wurtzite AlN [P63mc, hexagonal], S–Zr complex (S_{N}–Zr_{Al}), charge +1, spin 1/2, about Cs symmetry, nucleus: Zr with 4 N at 2.04 to 2.42 Å and 1 S at 2.44 Å, part of the defect and with the most spin; PBEsol on HSE06 geometries; ∫(ρ↑ − ρ↓) dV over the atom's Voronoi cell 0.514 electrons
H-covered Si(001)-2×1, reaction Ga(CH3)3(g) + H* → Ga(CH3)2* + CH4(g) (exchange with a surface group; the two bonds swap partners) at a surface Ge atom next to Ge, 2.36 nm² cell; r2SCAN+rVV10 (remark: its k-points omit Γ, so the gap may be too wide); E_HOMO (slab, vs. vacuum, before reaction) -5.38 eV; slab LUMO energy relative to vacuum before the reaction step -3.39 eV; post-reaction HOMO level of the slab relative to E_vac (any gaseous by-product removed) -5.20 eV
bare W(110) slab, N atom (in C8H24N4Ta; bonded to 2 C and Ta, and to W of the surface; one of 3 alike) of the adsorbed product of the step Ta(NMe2)5 → Ta(NMe2)4* + NMe2*, coverage 0.88 per nm²; PBEsol ΔSCF on r2SCAN+rVV10 geometries (remark: its lab check passed, but had no case like this; the product may have lower forms); BE(N 1s) relative to the Fermi edge with single-line experimental calibration 399.36 eV
α-quartz SiO2 [P3221, trigonal], substitutional Sc on the Si site (Sc_{Si}); HSE06 (remark: less sure for a partly filled d or f shell; a charge may not be stable; the carriers may be the host's own; the host's gap may be too narrow; not checked against measurements); E(0/+1) - E_VBM 1.29 eV; E_CBM - E(0/+1) 6.53 eV
amorphous indium gallium zinc oxide with an atomic ratio of In:Ga:Zn = 2:1:3, O atom (neighbours Zn at 1.85 Å (which has 4 O), Zn at 1.94 Å (5 O), In at 2.16 Å (4 O); 3.3 Å from the defect) at an O vacancy holding one H (charge -1; as H on metal; the missing O was bonded to 3 In; nearest metals In at 2.1 Å, In at 2.6 Å, In at 2.6 Å, Ga at 2.6 Å and Ga at 3.1 Å); r2SCAN ΔSCF (remark: not checked against measurements; a learned potential made the glass; the structure isn't a minimum in HSE06; it may ionize in a larger cell; metals trap two of the electrons, and in HSE06 such forms are almost never as stable as charge +1; without the cell's charged background, about 0.2 eV higher per unit of positive charge); O 1s core-level binding energy shift relative to the O average in the defect-free film -0.86 eV
fluorinated (110) surface of rutile SnO2 bearing 9.3 F atoms per nm², reaction Sn* + 4 F* + PMe3(g) → Sn vacancy + SnF4(PMe3)(g) at a top Sn atom (originally bonded to 5 O and 1 F), 1.29 nm² cell; HSE06-D3(BJ)//r2SCAN+rVV10 (remark: not checked against measurements; sensitive to the slab's thickness); overall reaction energy per atom removed 4.23 eV
Si in place of Hf at the 180° domain wall on (010) in polar orthorhombic (Pca21) HfO2, with the tetragonal pattern kept and the polar layers in register, at +1% biaxial strain across the polar axis, charge 0, defect at (0, 0, 0) of the non-polar parent's cell, one defect per 53 Å² of wall; HSE06 on r2SCAN+rVV10 geometries (remark: not checked against measurements); absolute domain-to-domain energy difference of the defect 0.001 eV
diamond-cubic Ge [Fd-3m, cubic], As–Sn complex (As_{Ge}–Sn_{Ge}), at the measured lattice, charge +1; r2SCAN (remark: such values missed their lab check; one k-point can split like atoms by about 0.3 eV); average change in germanium 2p binding energy from its perfect-crystal value for 3 atoms 3.1 Å from the defect center (initial-state approximation) 0.58 eV; average change in germanium 2p binding energy from its perfect-crystal value for 3 atoms 3.2 Å from the defect center (initial-state approximation) 0.11 eV; average change in germanium 2p binding energy from its perfect-crystal value for 5 atoms 4.2 Å from the defect center (initial-state approximation) 0.26 eV; initial-state Ge 2p core-level binding energy shift relative to the pristine crystal, averaged over 3 atoms at 5.1 Å from the defect center (lower value of 2 inequivalent site types at that distance) 0.16 eV; initial-state Ge 2p core-level binding energy shift relative to the pristine crystal, averaged over 3 atoms at 5.1 Å from the defect center (higher value of 2 inequivalent site types at that distance) 0.22 eV
bare (110) surface of In0.5Ga0.5As, etch step HCl(g) → Cl (on 1 In) + H (on 1 As) (HCl splitting its H-Cl bond, starting over In and As), 1.46 nm² cell; r2SCAN+rVV10 (remark: not checked against measurements; no saddle was found; the alloy is an ordered stand-in; the barrier from the intact adsorbed state is unknown); kinetic barrier from the starting point of the reaction pathway 0.00 eV
hydrogen-passivated Si(100)-2×1 surface with one H bonded to each dimer Si atom, reaction Si-H* + Al2Me6 → Si-Al2Me5* + CH4 (ligand exchange on a hydrogen-ended surface), 1.18 nm² cell; r2SCAN+rVV10; ΔZPE (adsorbed reactants → transition state) -0.04 eV; ZPE contribution to the barrier height measured from the separated reactants -0.04 eV; ZPE correction to the pre-reaction adsorption energy 0.00 eV; change in zero-point energy from isolated reactants to isolated products 0.04 eV
a-InGaO (In:Ga = 1:1), 108 O atoms, defect-free, quenched sample 5; r2SCAN (remark: not checked against measurements; a learned potential made the glass); mean initial-state ΔEB(O 1s) for the 11 sites with O–Ga coordination number 3 (zero at the mean of all O sites) 0.34 eV; initial-state O 1s core-electron binding energy (CEBE) relative to the mean of all O atoms, averaged across the 30 with bonds to 2 In and 1 Ga -0.18 eV; initial-state O 1s core-electron binding energy (CEBE) relative to the mean of all O atoms, averaged across the 9 with bonds to 2 In and 2 Ga 0.26 eV; mean initial-state ΔEB(O 1s) for the 14 sites with O–In coordination number 3 (zero at the mean of all O sites) -0.40 eV; initial-state O 1s core-electron binding energy (CEBE) relative to the mean of all O atoms, averaged across the 8 with bonds to 3 In and 1 Ga 0.03 eV; mean initial-state ΔEB(O 1s) for the 4 sites with O–In coordination number 4 (zero at the mean of all O sites) -0.06 eV
the reaction cyclo[CH2CH2CH2CH2CH2]* → cyclo[CH2CH2CH2CH2CH]* + H* on Al-terminated D023-ZrAl3(110); optB88-vdW//rev-vdW-DF2 (remark: the same calculation in rev-vdW-DF2 missed its lab check); ETS − EIS, with the adsorbed reactant as initial state 1.34 eV; transition-state energy referenced to the vapour-phase reactant 0.86 eV
gaseous ZrOCl, name: chlorooxozirconium; binary-encounter-Bethe (BEB) theory on G0W0 levels//ωB97X-D3(BJ) (remark: not checked against measurements); total EI cross section (8 eV) 0.144 Å²; total EI cross section (10 eV) 0.509 Å²; total EI cross section (12 eV) 0.985 Å²; total EI cross section (15 eV) 2.72 Å²; total EI cross section (20 eV) 5.12 Å²; total EI cross section (30 eV) 7.95 Å²
tetragonal P42/nmc Hf0.5Zr0.5O2 with Sr substituting 6.25% of the cation sites and charge-compensating vacancies on 3.12% of the O sites, clamped to the polar phase's (001) plane at +2% biaxial strain, in its own lowest orientation, one quasi-random Hf15Zr15Sr2O62 cell; r2SCAN+rVV10 (remark: not checked against measurements; the tetragonal cell is distorted, and is tetragonal only on average); computed bandgap (counting any defect levels) 4.5 eV
BN [F-43m], vanadium (V, which isn't a vacancy) on B's site, charge -1, spin 3/2, about C3v symmetry, nucleus: N with 3 B at 1.50 to 1.51 Å and 1 V at 1.86 Å, 1.86 Å from the atom with the most spin, mean of 3 alike; HSE06; PAW-sphere p spin population of the atom -0.012 electrons
monoclinic (P21/c) HfO2 with V on 12.5% of the cation sites and N on 6.25% of the anion sites, stress-free, one quasi-random Hf28V4O60N4 cell; HSE06 (remark: not checked against measurements); tr(ε∞)/3 4.56
GaP (F-43m) with 6.25% of the Ga atoms replaced by Si (1.5×10²¹ cm⁻³), periodic array of neutral dopants, at the undoped r2SCAN lattice, no spin-orbit coupling; HSE06 on r2SCAN geometries (remark: not checked against measurements; the sampled k-points may miss some valleys); height of the Fermi level above the conduction band bottom 0.322 eV
a bilayer of α-In2Se3-type Ga2Te3 (fourfold side up) on α-In2Se3-type Ga2Te3 (fourfold side down) in AbBcA AbCcA stacking, sites lettered from the bottom, anions in capitals; LDA (remark: not checked against measurements; rough, as the gap is nearly or fully closed; a layer's own planes slip at some shifts, so it may keep its form only by symmetry; a layer's own planes begin to slip between the stable stackings); energy above the AbBcA BcAaB stacking 152.55 meV per unit cell
a-GaZnO (Ga:Zn = 1:1), Zn atom (bonded to 4 O; 3.51 Å from the defect) at an O vacancy with one H 2.8 Å away (charge -1; as H on metal; the missing O was bonded to 2 Ga and 1 Zn; the metals nearest to the vacant site are Ga at 1.5 Å, Zn at 1.9 Å, Ga at 2.1 Å, Zn at 3.3 Å and Ga at 3.4 Å); r2SCAN (remark: not checked against measurements; a learned potential made the glass; metals trap two of the electrons; without the cell's charged background, about 0.2 eV higher per unit of positive charge; with the core hole its sign may differ); initial-state Zn 1s core-level shift (CLS) from the mean Zn binding energy in the defect-free film -0.21 eV; initial-state Zn 1s core-level shift (CLS) from the same atom's binding energy in the pristine structure -0.03 eV
a single Hf adatom at a close-packed step of Mo(110); transition-state theory on PBEsol with r2SCAN+rVV10's prefactor (remark: the same calculation in r2SCAN+rVV10 missed its lab check on barriers); hop frequency per pathway for crossing the descending step at 25 °C 2.8e-13 s⁻¹; hop frequency per pathway for crossing the descending step at 100 °C 2.7e-08 s⁻¹; hop frequency per pathway for crossing the descending step at 250 °C 0.013 s⁻¹; hop frequency per pathway for crossing the descending step at 400 °C 19 s⁻¹
amorphous In2O3, reaction In-O + H2S → In-SH + H-O of one molecule with one In-O bond, lowest found in a search over such bonds; r2SCAN+rVV10 (remark: this method missed its lab check on reaction energies; a learned potential made the glass; the search is unsure in glasses with a metal; includes a lasting rearrangement of the glass); net reaction energy E_rxn (reference: molecule in vacuum and empty glass matrix, negative values favorable) 0.82 eV
Zr substitution for Hf at the (110) twin boundary in m-HfO2, most stable site, charge 0, one solute atom per 1.15 nm²; r2SCAN; distance from the Zr solute to the nearest O atom 2.02 Å; Zr solute charge from Bader analysis 2.67 e; V_Voronoi of the Zr solute 9.8 Å3
Au/Ir(111) (single adatom, 3% biaxial compression); r2SCAN+rVV10; minimum adatom–Ir distance at the TS of the lowest-barrier hop 2.62 Å; height above the topmost atom of the clean surface at the saddle point of the lowest-barrier hop 2.24 Å; q_Bader at the saddle point of the easiest hop -0.04 e; magnitude of the adatom's Hirshfeld spin moment at the transition state of the lowest-barrier hop 0.00 μB
polar orthorhombic (Pca21) Hf0.5Zr0.5O2 with S on 1.56% of the anion sites, stress-free, one quasi-random Hf16Zr16O63S cell; r2SCAN+rVV10; effective coordination number of S 3.3; average bond length of S 2.440 Å
amorphous GeS2, one Kr atom; r2SCAN+rVV10 (remark: not checked against measurements; a learned potential made the glass); dissolution energy at the most favourable site (referenced to the free gas, negative for binding, 5-cell median) -0.20 eV; zero-point-corrected solution energy at the lowest-energy site (gas-phase reference, negative when bound, median over 5 cells) -0.19 eV
a-InGaZnO4 at a low density of 4.75 g/cm³, Ga atom (with a share of the trapped electrons; neighbours O at 1.85, 1.88 and 1.89 Å; nearest metal Zn at 2.45 Å; 4.6 Å from the defect) at interstitial H (charge -1; as a hydroxyl; nearest metals Zn at 2.6 Å, Zn at 2.7 Å, In at 3.0 Å, Ga at 3.5 Å and In at 3.8 Å); r2SCAN (remark: a learned potential made the glass; the structure isn't a minimum in HSE06; metals trap two of the electrons, and in HSE06 such forms are almost never as stable as charge +1; includes a lasting rearrangement of the glass); excess s-electron population in the atomic sphere over that of the same atom in the absence of the defect 0.09
an extra Ti atom in amorphous Al3O3N, charge 0, mean over cells; r2SCAN+rVV10 on r2SCAN geometries (remark: not checked against measurements; a learned potential made the glass; charge or spin leaves the guest in some cells); barrier for 10 Å migration out of its deepest site 3.13 eV
SiHCl2 on the N(CH3)2-modified TaSi2(10-12) slab (silicon termination, initial N(CH3)2 surface density 3.9 per nm²), 1.53 nm² cell; r2SCAN+rVV10//rev-vdW-DF2 (remark: the same calculation in rev-vdW-DF2 missed its lab check on clean surfaces; the layer rearranges into a higher form than its reference, and a lower one may exist); formation energy relative to HCl(g), SiH4(g) and H2(g) -1.79 eV
aqueous [Te(OH)6] + 2 e⁻ ⇌ [TeO3]²⁻ + 3 H2O; LC-ωPBE-D3(BJ)/SMD//B3LYP-D4 with no outer waters and a literature proton hydration energy (remark: the same calculation in ωB97M-V/SMD missed its lab check; the method's mean absolute error on like measurements is 0.44 V); standard half-cell reduction potential versus SHE 0.11 V
interfacial O-vacancy–NH complex at the monoclinic HfO2(001)/amorphous SiO2 interface, 2.0 Å into the amorphous SiO2 from interface 1; TASK (remark: one site in one model; a metastable level in HSE06; the same calculation in HSE06 missed its lab check); trap energy above the monoclinic HfO2 valence band, +3/+2 transition 1.78 eV; trap energy above the monoclinic HfO2 valence band, +2/+1 transition 0.74 eV
lanthanum-doped c-SrTiO3 (Pm-3m) (La on 6.25% of Sr sites, 1.0×10²¹ La atoms per cm³), periodic array of neutral dopants, at the undoped r2SCAN lattice, no spin-orbit coupling; HSE06 on r2SCAN geometries (remark: this method missed its lab check; forms that distort the whole host were lower); computed energy gap change of the dopant-free host with an equal number of excess electrons in a homogeneous neutralizing background 0.056 eV; optical mass of the pristine host at the same free-electron density with compensating jellium 0.682 m₀; unscreened plasma energy Ep of the undoped host with an equal conduction-electron density on a uniform positive background 1.46 eV
interstitial hydrogen in amorphous indium gallium zinc oxide (In:Ga:Zn = 4:1:1), mean over 3 sites with 2 In around the hydroxyl's O, Fermi level at the conduction band minimum, against ½H2; HSE06 (remark: a learned potential made the glass; not checked against measurements); E_f (q = +1) -1.32 eV